Within optB88-vdW//rev-vdW-DF2, the gas-to-solid reaction forming one MoSi$_2$(s) from MoI$_4$(g) and 4 SiH$_4$(g), with 2 SiI$_2$(g) and 8 H$_2$(g) as by-products (remark: this method missed its lab check, putting depositions too far uphill) is found to have a ΔE$_{el}$ for the reaction of -0.35 eV, a ΔG at 200 °C with each gas at 1 bar of -3.32 eV, a ΔG at 300 °C with each gas at 1 bar of -3.87 eV and a ΔG at 400 °C with each gas at 1 bar of -4.44 eV. the reaction Cu(hfac)(vtms)(g) + 1/2 chd(g) → Cu(s) + Hhfac(g) + vtms(g) + 1/2 C6H6(g) (Hhfac: hexafluoroacetylacetone (enol), chd: 1,3-cyclohexadiene, hfac: hexafluoroacetylacetonate, vtms: vinyltrimethylsilane, SiC5H12) was studied in r2SCAN+rVV10//rev-vdW-DF2 (remark: this method missed its lab check, putting depositions too far uphill), where its ΔE$_{el}$ for the reaction equals -0.06 eV, its ΔG at 200 °C with each gas at 1 bar equals -0.94 eV, its ΔG at 300 °C with each gas at 1 bar equals -1.11 eV and its ΔG at 400 °C with each gas at 1 bar equals -1.28 eV. Within rev-vdW-DF2, the reaction Ir(hfac)(CO)2(g) + 5/2 O3(g) → Ir(s) + CF3CHO(g) + 3/2 CF2O(g) + 1/2 CO2(g) + 3 CO(g) + 5/2 O2(g) (hfac: hexafluoroacetylacetonate) (remark: this method missed its lab check, putting depositions too far uphill) is found to have a ΔE$_{el}$ for the reaction of -5.33 eV, a ΔG at 200 °C with each gas at 1 bar of -9.43 eV, a ΔG at 300 °C with each gas at 1 bar of -10.23 eV and a ΔG at 400 °C with each gas at 1 bar of -11.02 eV. the reaction Ru(C6H6)(chd)(g) + 17/2 CH3OH(g) → Ru(s) + 17/2 CO(g) + 12 CH4(g) (chd: 1,3-cyclohexadiene) was studied in r2SCAN+rVV10//rev-vdW-DF2 (remark: this method missed its lab check, putting depositions too far uphill), where its ΔE$_{el}$ for the reaction equals -0.19 eV, its ΔG at 200 °C with each gas at 1 bar equals -8.82 eV, its ΔG at 300 °C with each gas at 1 bar equals -10.36 eV and its ΔG at 400 °C with each gas at 1 bar equals -11.88 eV. Within r2SCAN+rVV10//rev-vdW-DF2, the reaction 5 Ti(CH3)2Cp2(g) + 9 SiH2Cl2(g) → Ti5Si3(s) + 10 CpH(g) + 6 SiHCl3(g) + 10/3 CH3CH2CH3(g) + 8/3 H2(g) (remark: this method missed its lab check, putting depositions too far uphill) is found to have a ΔE$_{el}$ for the reaction of 1.51 eV, a ΔG at 200 °C with each gas at 1 bar of -3.55 eV, a ΔG at 300 °C with each gas at 1 bar of -4.64 eV and a ΔG at 400 °C with each gas at 1 bar of -5.69 eV. Within optB88-vdW//rev-vdW-DF2, the reaction Pt(CH2CHCH2)2(g) → Pt(s) + 7/4 CH2CCH2(g) + 3/4 CH4(g) (remark: this method missed its lab check, putting depositions too far uphill) is found to have a ΔE$_{el}$ for the reaction of 0.56 eV, a ΔG at 200 °C with each gas at 1 bar of -0.78 eV, a ΔG at 300 °C with each gas at 1 bar of -1.03 eV and a ΔG at 400 °C with each gas at 1 bar of -1.27 eV. the reaction 2 Ni(dmap)2(g) + 9/2 [AlH(CH3)2]2(g) → Ni2Al3(s) + 6 Al(CH3)3(g) + 4 CH3N(CH3)CH2C(CH3)O(g) + 13/2 H2(g) (dmap: 1-dimethylamino-2-propoxide) was studied in optB88-vdW//rev-vdW-DF2 (remark: this method missed its lab check, putting depositions too far uphill), where its ΔE$_{el}$ for the reaction equals 2.53 eV, its ΔG at 200 °C with each gas at 1 bar equals -6.22 eV, its ΔG at 300 °C with each gas at 1 bar equals -7.83 eV and its ΔG at 400 °C with each gas at 1 bar equals -9.44 eV. Within RPBE//rev-vdW-DF2, the reaction Co(acac)2(g) + CH3CH(CH3)OH(g) → Co(s) + CH3C(CH3)O(g) + 4 C2H4(g) + 2 CO2(g) (acac: acetylacetonate) (remark: this method missed its lab check, putting depositions too far uphill) is found to have a ΔE$_{el}$ for the reaction of 1.28 eV, a ΔG at 200 °C with each gas at 1 bar of -2.92 eV, a ΔG at 300 °C with each gas at 1 bar of -3.71 eV and a ΔG at 400 °C with each gas at 1 bar of -4.49 eV. the reaction 5 MoCl4(g) + 29/3 SiH3CH3(g) → Mo5Si3(s) + 20/3 SiHCl3(g) + 67/6 H2(g) + 29/3 CH3(g) was studied in RPBE//rev-vdW-DF2 (remark: this method missed its lab check, putting depositions too far uphill), where its ΔE$_{el}$ for the reaction equals 5.91 eV, its ΔG at 200 °C with each gas at 1 bar equals -2.19 eV, its ΔG at 300 °C with each gas at 1 bar equals -3.60 eV and its ΔG at 400 °C with each gas at 1 bar equals -5.03 eV. the gas-to-solid reaction forming one ZrSi$_2$(s) from ZrI$_4$(g) and 4 SiH$_4$(g), with 2 SiI$_2$(g) and 8 H$_2$(g) as by-products was studied in rev-vdW-DF2 (remark: this method missed its lab check, putting depositions too far uphill), where its ΔE$_{el}$ for the reaction equals 2.46 eV, its ΔG at 200 °C with each gas at 1 bar equals -0.59 eV, its ΔG at 300 °C with each gas at 1 bar equals -1.16 eV and its ΔG at 400 °C with each gas at 1 bar equals -1.75 eV. Within r2SCAN+rVV10//rev-vdW-DF2, NiAl(s) growth from Ni(CO)$_4$ and Al(CH$_3$)$_3$ vapors with 4 CO and 3 CH$_3$ as gaseous by-products per formula unit (remark: this method missed its lab check, putting depositions too far uphill) is found to have a ΔE$_{el}$ for the reaction of 6.48 eV, a ΔG at 200 °C with each gas at 1 bar of 2.85 eV, a ΔG at 300 °C with each gas at 1 bar of 2.18 eV and a ΔG at 400 °C with each gas at 1 bar of 1.53 eV. Within optB88-vdW//rev-vdW-DF2, the tungsten film growth reaction W(C$_6$H$_6$)$_2$(g) + 18 CH$_3$CH$_2$OH(g) → W(s) + 18 CH$_3$CHO(g) + 12 CH$_4$(g) (remark: this method missed its lab check, putting depositions too far uphill) is found to have a ΔE$_{el}$ for the reaction of -0.04 eV, a ΔG at 200 °C with each gas at 1 bar of -10.44 eV, a ΔG at 300 °C with each gas at 1 bar of -12.18 eV and a ΔG at 400 °C with each gas at 1 bar of -13.92 eV.